Calculated properties

When monoclinic Ba2SrCu6Ga3 (C2/m) is calculated with DFT-LDA (remark: doubtful: it includes the strain energy of another functional's geometry), the ΔHf is -0.21 eV/atom.